Simulation summary

Crystal, Space group, Method, Remark, Result
K3PmSm2Se6, C2/m, r2SCAN+rVV10, -, energy separation ΔE to the next valence band 0.00 eV
C6H6CuN2O4, C2/c, r2SCAN+rVV10, -, elastic constant C44 15.1 GPa; elastic constant C55 6.7 GPa; elastic constant C66 34.0 GPa; elastic constant C15 -2.9 GPa; elastic constant C25 -7.5 GPa; elastic constant C35 -6.3 GPa
cubic Nd2 O7 Ru2, #227, HSE06, 4f levels left out, "calculated smallest direct band-gap energy Eg,dir 1.71 eV"
elpasolite Rb₂KGaF₆, #225, GW (G0W0@r2SCAN), -, "calculated smallest direct band-gap energy Eg,dir 10.89 eV; VBM quasiparticle weight Z 0.81; CBM quasiparticle weight Z 0.90; calculated SOC-corrected band gap 10.88 eV; calculated direct gap Eg,dir with spin-orbit coupling included 10.88 eV"